| compound | symmetry | system | functional | remark | result |
|---|---|---|---|---|---|
| Li2HgSnS3Te | Cm | - | SG4 | - | formation energy per atom -0.61 eV per atom |
| Ta$_2$Ni$_3$Rh | Amm2, No. 38 | - | RPA@r²SCAN | doubtful: it includes the strain energy of another functional's geometry | formation energy per atom -0.33 eV per atom |
| Ru$_6$IrAg | P4/mmm, No. 123 | neutral $\mathrm{V_{Ag}}$, simulation box of 32 atoms | AM05 | - | electronic density of states near the Fermi level (within about 0.4 eV) 1.275 states/eV per atom |
| Ni2Mo3O8 | P63mc | Bi substituting for Ni (6-fold site), 1 in 4 | DFT (r2SCAN) | - | net μ$_{spin}$ per cell 5 μ_B |
| RbKHgTe | F-43m | Ba substituting for K, 1 in 8 | MGGAC | doubtful: the moment doesn't fit the electron count, so bands are partly filled on this k-mesh | net μ$_{spin}$ per cell 0.557 μ_B; maximum local spin moment 0.006 μ_B |
| BeHg$_3$TeS$_3$ | Amm2, No. 38 | - | DFT (r2SCAN) | - | electron band mass 0.06 mₑ |
| Ba$_3$MgAg$_2$ | P4/mmm, No. 123 | (110)-oriented surface, film thickness 5.7 Å | r²SCAN+SOC | - | electronic density of states near the Fermi level (within about 0.2 eV) 0.942 states/eV per atom |
| Mg6CrNiO8 | P4/mmm | neutral O vacancy (next to 2 Cr and 4 Mg), 32-atom cell | PBEsol+DMFT | - | largest lasting magnetic moment of any d shell in the paramagnetic regime 4.159 μ_B; maximum equal-time d-shell moment 4.261 μ_B |